Computed values

underdense amorphous InGaZnO4 of density 5.24 g/cm³, Ga atom (bonded to 4 O; 3.08 Å from the defect) at an O vacancy holding one H (charge +1; as H on metal; the missing O was bonded to 2 Ga and 1 Zn; nearest metals Ga at 1.9 Å, Zn at 2.7 Å, Ga at 3.1 Å, Zn at 3.2 Å and Ga at 3.3 Å)
functional: LAK on r2SCAN geometries
remark: such values missed their lab check; a learned potential made the glass
⁷¹Ga C_Q: -20.6 MHz